DFT results

Task: estimate the r2SCAN meta-GGA result for Y<sub>3</sub>Ag<sub>4</sub>Al<sub>2</sub> [C2/m].
Answer: real part of the dielectric function at 633 nm -8.5 and dielectric loss factor ε″ at 633 nm wavelength 11

Task: estimate the r²SCAN+rVV10 shifted to the HSE06 gap result for Cd<sub>4</sub>Te<sub>3</sub>S [Pmm2].
Answer: computed onset–gap separation (E<sub>onset</sub> − E<sub>gap</sub>) 0.16 eV, photon energy at which the direct absorption coefficient reaches 10 μm⁻¹ 2.92 eV, direct optical absorption coefficient α at λ = 589 nm 5.0 per μm and theoretical maximum power conversion efficiency of a 0.5 μm thick solar cell from direct absorption 28.9 %

Task: estimate the r²SCAN shifted to the HSE06 gap result for GdSc<sub>3</sub>(BO<sub>3</sub>)<sub>4</sub> [R32].
Answer: photon energy at which the direct absorption coefficient reaches 1 μm⁻¹ 7.00 eV, computed onset–gap separation (E<sub>onset</sub> − E<sub>gap</sub>) 0.52 eV, photon energy at which the direct absorption coefficient reaches 10 μm⁻¹ 8.24 eV, direct optical absorption coefficient α at λ = 589 nm 0.00 per μm and theoretical maximum power conversion efficiency of a 0.5 μm thick solar cell from direct absorption 0.0 %

Q: What does r²SCAN+rVV10 shifted to the HSE06 gap give for C10H12O14Y2 [P-1]?
A: The refractive index n (λ → ∞) is 1.64, the high-frequency dielectric constant is 2.69, the index of refraction n for 589 nm light is 1.66, the double refraction at long wavelengths is 0.107, the refractive-index anisotropy at 589 nm is 0.115 and the V<sub>d</sub> is 57.

Task: estimate the r²SCAN+rVV10 result for Rb2NbCl6 [Fm-3m].
Answer: hull distance 0.0 meV atom⁻¹, crystal binding energy relative to isolated atoms 3.82 eV per atom and D<sub>calc</sub> 3.21 g/cm³

Task: estimate the HSE06 hybrid DFT result for TlZnRuF6 [Imma].
Answer: computed minimum direct band gap 2.61 eV

Q: What does r2SCAN meta-GGA give for V<sub>13</sub>Al<sub>3</sub> [Amm2]?
A: The elastic stiffness C44 is 93.1 GPa, the elastic stiffness C55 is 61.1 GPa and the elastic stiffness C66 is 74.6 GPa.

Task: estimate the r²SCAN with spin–orbit coupling result for SrCuScS3 [C2/m].
Answer: magnitude of the valence-band spin splitting 0.00 meV, valence-band spin-splitting coefficient α 0.00 eV Å, conduction-band spin splitting Δ<sub>c</sub> 0.00 meV and spin-splitting coefficient α for conduction electrons 0.00 eV Å

Q: What does r²SCAN+rVV10 give for La6AlSe5 [C2/m]?
A: The absorptive part of the interband relative permittivity at 0.5 eV is 20, the absorptive part of the interband relative permittivity at 0.75 eV is 13, the absorptive part of the interband relative permittivity at 1 eV is 15, the absorptive part of the interband relative permittivity at 1.25 eV is 12, the absorptive part of the interband relative permittivity at 1.5 eV is 7.9 and the absorptive part of the interband relative permittivity at 2 eV is 5.5.

Task: estimate the r2SCAN meta-GGA result for Ba<sub>3</sub>SrGe<sub>2</sub> [Ibam].
Answer: elastic stiffness C44 6.2 GPa, elastic stiffness C55 19.4 GPa and elastic stiffness C66 10.1 GPa

Q: What does r2SCAN meta-GGA give for Ca<sub>12</sub>MgZn<sub>5</sub> [Immm]?
A: The volume per atom is 32.1 Å³/atom.

Task: estimate the r²SCAN+rVV10 result for Y6RuTe2 [P-62m].
Answer: nearest-neighbour bond length d(Y–Ru) 2.83 Å and nearest-neighbour bond length d(Y–Te) 3.23 Å